First-principles data

* HfCrAs (space group No. 62): r2SCAN heat of formation -0.7 eV/atom
* ZnZrN2 (space group No. 186): HSE06 computed VBM–CBM gap 3.0 eV
* SrRh2Se4 (space group No. 174): r2SCAN density ρ 6.84 g/cc, energy above the convex hull of competing phases 110 meV/atom, cohesive energy E_c 4.19 eV/atom
* ordered Sc1.5In1.5NOF10 (space group No. 2): a fit to the RPA's screening (on r2SCAN's bands) screening wavenumber 1.38 Å⁻¹
* Ba3Ta4O12 (space group P4/mmm): r2SCAN heat of formation -3.2 eV/atom
* Mg2ZrCrC2N2 (space group No. 194), temperature: 300: r2SCAN Γ_4ph/Γ_total of heat-carrying phonons at room temperature (r2SCAN, BTE) 5.3 %, cutoff MFP giving half of the total lattice thermal conductivity at room temperature by the BTE with the r2SCAN meta-GGA 22.0 nm
* ordered Bi2Te0.5S2.5 (space group No. 36): r2SCAN+rVV10 net magnetization 0.0 μB/atom
* U2IrZn3 (space group P63/mmc), (10-10) surface: r2SCAN specific surface energy 1.4 J/m^2
* Mg3Mn2Ge2Te7 (space group No. 156), (01-13) slab: r2SCAN (remark: may be polar) specific surface energy 0.4 J/m^2
* Cs4NaPbNS3 (space group P21/c): r2SCAN computed VBM–CBM gap 0.6 eV
* CuNiCoSnS4 (space group P-421m): r2SCAN+rVV10 highest magnetic moment on any atom 2.07 μ_B, μ_0M_s 0.00 T, absolute DOS spin polarization at E_F 0.00 %, energy change from FM to the most stable non-FM ordering -38 meV per magnetic atom
* Ca4Ti3VN8 (space group P4mm): r2SCAN heat of formation -1.6 eV/atom